| formula | space group | method | lowest optical phonon frequency at Γ (imaginary shown as negative) [cm-1] |
|---|---|---|---|
| Ti5In6 | Immm | PET-OMat-S (machine-learned potential) | 56.55 |
| Co6FeGa3 | P2_1/m | PBEsol | 100.6 |
| Cd5S2Te3 | Imm2 | Stillinger-Weber (force field) | 51.33 |
| Co3Ni2 | R-3m | MACE-MPA-0 (machine-learned potential) | 86.96 |
| Ag2CoCu | R3m | PBEsol | 57.51 |
| Pd2CuIn4 | R-3m | PBEsol | 64.93 |
| CoFe7 | I4/mmm | MACE-MPA-0 (machine-learned potential) | 176.8 |
| Ni2P3V4 | Amm2 | MACE-MPA-0 (machine-learned potential) | 126.4 |
| Al3Fe4 | I4/mmm | PBEsol | 132.0 |
| Ga4AlN3P2 | C2 | PBEsol | 140.5 |
| CdSe4TeZn4 | Imm2 | Stillinger-Weber (force field) | 50.07 |
| CuNi2Zr | I4/mmm | MACE-MPA-0 (machine-learned potential) | 128.5 |